DFT results

## Cd1 Hg1 In4 Se8 in F-43m, No. 216
r²SCAN+rVV10 results
mass density: 6.30 g/cc
atomization energy per atom: 3.09 eV per atom

## Lu1 P1 Pt1 in F-43m, No. 216
HSEsol results
mass density: 11.98 g/cc
formation energy ΔEcp relative to the most competing phases: 352 meV per atom

## stibioclaudetite (SbAsO3)
r²SCAN+D4 results
mass density: 5.05 g/cc
formation energy ΔEcp relative to the most competing phases: -18 meV per atom

## Ba4 Ga4 K1 Mg4 Na3 Se16 in C2, No. 5
r2SCAN results
mass density: 4.28 g/cc
formation energy ΔEcp relative to the most competing phases: 36 meV per atom
atomization energy per atom: 3.69 eV per atom